Computed values

Crystal & Space group & Case & Functional & Remark & Mean phonon-defect scattering rate from the mass change alone (2 THz) [ns⁻¹] & Mean phonon-defect scattering rate from the mass change alone (3 THz) [ns⁻¹] & Mean phonon-defect scattering rate from the mass change alone (4 THz) [ns⁻¹] & Mean phonon-defect scattering rate from the mass change alone (6 THz) [ns⁻¹] & Mean phonon-defect scattering rate from the mass change alone (8 THz) [ns⁻¹] & Mean phonon-defect scattering rate from the mass change alone (12 THz) [ns⁻¹] \\
\hline
4H-SiC & P63mc & Ag on C's site, 4H polytype, hexagonal (h) C site, charge +3, no free-carrier scattering, 1e20 defects/cm³ & r2SCAN + T-matrix and Boltzmann transport & this method missed its lab check on dopants that give free carriers & 1.1 & 7.9 & 50 & 350 & 85 & 74 \\